Calculations on an O vacancy near the a-Al2O3/c-In2O3(001) (bixbyite) interface (5.2 Å into the amorphous Al2O3 from interface 1, total charge +2, reaction: H in the O vacancy + H on a nearby anion → the vacancy + H2) with HISS (remark: one path at one site in one model; not checked against measurements) yield an activation energy of the forward reaction of 0.74 eV, an activation energy for the reverse reaction, Ea,r of 0.40 eV and a reaction energy, ΔE of 0.34 eV.
With a collision-limit estimate on ωB97M(2)//PBE0-D3(BJ), we obtain for the gas-phase reaction TiCp2Et2 → TiCp2Et + Et (remark: not checked against measurements) an upper bound on log10(k∞/s⁻¹) at 200 °C of 1.8, an upper bound on log10(k∞/s⁻¹) at 300 °C of 5.1 and an upper bound on log10(k∞/s⁻¹) at 400 °C of 7.4.
With B2GP-PLYP-D3(BJ)//ωB97X-D3(BJ), we obtain for the gas-phase dissociative electron attachment e⁻ + ZrCl(NMe2)2 → ZrCl(NMe2)⁻ + NMe2 (remark: not checked against measurements) a reaction threshold energy from thermochemistry at 0 K of 3.30 eV.
Calculations on a surface Al atom (bonded to 5 O; 1.5 Å below the adsorbate-free surface's top heavy atom) beside reacted SiHMe3 (split into C2H7Si (on Al and O) and CH3 (on Al)) on bare α-Al2O3(0001) (coverage 0.73 per nm²) with PBEsol ΔSCF on r2SCAN+rVV10 geometries (remark: its lab check passed, but had no case like this; its calibration, in a metal, may not carry over; other products may be lower) yield an Al 2p3/2 binding energy (referenced to the vacuum level of the adsorbate-free surface, calibrated to one measured line) of 78.76 eV.
With r2SCAN, we obtain for a Mg substitutional on Sc in Al7ScN8 (Cm, monoclinic) (an ordered alloy) a QTAIM charge of the Mg atom with the defect in the -1 charge state of 1.69 e.
Calculations on a single Re atom on free-standing graphene with a mono-H-terminated divacancy (4 rim atoms, one H each) with HSE06+rVV10 on r2SCAN+rVV10 geometries (remark: not checked against measurements; the highest hop lies on one face, not in the crossing; assumes that the spin changes freely; leaving the opening costs more; a lower state that displaces an atom of the sheet isn't counted) yield a cross-layer diffusion barrier from the global-minimum site of 2.17 eV.
With r2SCAN + T-matrix and Boltzmann transport, we obtain for Zr on Ge's site in diamond-cubic Ge (Fd-3m) (neutral, Zr relaxed off the site, 1e20 defects/cm³) (remark: this method missed its lab check) an average phonon-defect scattering rate at 0.5 THz of 0.14 ns⁻¹, an average phonon-defect scattering rate at 1 THz of 3.0 ns⁻¹, an average phonon-defect scattering rate at 1.5 THz of 41 ns⁻¹, an average phonon-defect scattering rate at 2 THz of 130 ns⁻¹, an average phonon-defect scattering rate at 3 THz of 71 ns⁻¹ and an average phonon-defect scattering rate at 4 THz of 59 ns⁻¹.
Calculations on gaseous WO(OiPr)2 (name: diisopropoxooxotungsten) with ωB97M-V//ωB97X-D3(BJ) (remark: not checked against measurements) yield an ionization energy (adiabatic) of 7.04 eV.
Calculations on a Ga atom (neighbours O at 1.86, 1.87, 1.91, 1.92 and 2.10 Å; nearest metal Ga at 2.80 Å; 2.49 Å from the defect) at interstitial H (charge +1; as a hydroxyl; nearest metals Ga at 2.5 Å, In at 2.6 Å, Zn at 2.7 Å, Ga at 2.9 Å and Ga at 3.3 Å) in amorphous 1:3:2 indium-gallium-zinc oxide with LAK ΔSCF on r2SCAN geometries (remark: not checked against measurements; a learned potential made the glass; without the cell's charged background, about 0.2 eV higher per unit of positive charge) yield a Ga 2p binding energy relative to the average for gallium in the defect-free film of 0.01 eV.
Calculations on the cleavage of the Ga–O bond in the Ga(OH)2(H2O)–OIn(OH)2(H2O) cluster (a model of In, Ga, Zn or Sn oxide, e.g. IGZO or ITO) by aqueous H3PO4 (3 further explicit waters, etchant at 1 mol/L, a path on which the metal first binds the new group) with LC-ωPBE-D3(BJ)/SMD//B3LYP-D4 (remark: this method missed its lab check; the change with temperature is unreliable; the metal has fewer neighbors than in many solids, so may react far more easily than its film; the metal may hold too few waters; ωB97M-V's barriers on metals are below measured ones; forms with a further bridge, which can be much lower, were left out) yield a log10 of the per-bond transition state theory rate in s⁻¹ at 80 °C in 1 M etchant of 5.4 and a log10 of the per-bond transition state theory rate in s⁻¹ at 160 °C in 1 M etchant of 6.7.
With PBEsol on HSE06 geometries, we obtain for interstitial Cu in α-quartz SiO2 (P3221) (charge 0, spin 1/2, about C2 symmetry, nucleus: Si with 4 O at 1.64 to 1.71 Å and 1 Cu at 2.33 Å, 2.33 Å from the atom with the most spin) (remark: this charge is never the stable one; the isotropic part lacks core polarization) a Si-29 contact hyperfine constant of -186 MHz and a silicon-29 dipolar hyperfine coupling constant (A∥ − A_iso)/2 of -13.3 MHz.
With r2SCAN, we obtain for a free-standing 0.48 nm diameter [100] nanowire of Mo3Si (Pm-3n) (6 atoms per repeat, as Mo4Si2, 300 K, current along the wire) (remark: not checked against measurements; gapped, so only thermal carriers conduct and the value is very unsure) a conductance in the ballistic limit of 0.0138 G₀, a conductance per unit cross-section in the ballistic limit of 0.0060 ×10¹⁵ S/m², a ballistic conductance per area normalized to the bulk value of 0.0073 and a conductivity normalised by its bulk value at the same constant τ of 0.0040.
Calculations on the reaction Mg(C5H5)2(g) + NH2* → NH(MgC5H5)* + C5H6(g) (exchange with a surface group; the two bonds swap partners) at a surface In atom on otherwise unpassivated InN(10-10) surface (a neighbouring N bears H, 1.61 nm² cell) with r2SCAN+rVV10 (remark: the saddle covers only a later part of the step; the surface rearranged as it relaxed) yield a net charge of the reacting N atom from Bader analysis of the transition state of -1.46 e, a net charge of the reacting H atom from Bader analysis of the transition state of 0.24 e and a net charge of the reacting Mg atom from Bader analysis of the transition state of 1.70 e.
Calculations on the reaction Si(CH3)2(OC(CH3)(CHC(CH3)(O)))* → Si(CH3)(OC(CH3)(CHC(CH3)(O)))* + CH3* on Ni(111) with r2SCAN+rVV10//rev-vdW-DF2 (remark: not checked against measurements) yield a ΔE of reaction with adsorbates at infinite separation of -0.21 eV.
With r2SCAN + a wind-force scattering model, we obtain for the jump of one solute V atom into a neighboring Rh vacancy in Rh (Fm-3m) (2.69 Å jump with fractional vector 0, 0.5, 0.5) (remark: this method missed its lab check; rough, as its electronic state may switch along the path; not relaxed in its magnetic state; its sign is often wrong in transition metals) an electromigration wind-force coefficient K, Z*_wind × ρ, with j parallel to the jump vector (negative = force in the direction of electron flow) of 116 μΩ cm.
With scalar-relativistic r2SCAN, we obtain for an isolated pair of neutral Br and Pb atoms (lowest electronic state found) a highest occupied one-electron energy level at an internuclear separation of 1.4 Å of -2.82 eV, a highest occupied one-electron energy level at an internuclear separation of 1.5 Å of -2.89 eV, a highest occupied one-electron energy level at an internuclear separation of 1.6 Å of -2.97 eV, a highest occupied one-electron energy level at an internuclear separation of 1.8 Å of -3.15 eV, a highest occupied one-electron energy level at an internuclear separation of 2 Å of -3.38 eV and a highest occupied one-electron energy level at an internuclear separation of 2.2 Å of -3.66 eV.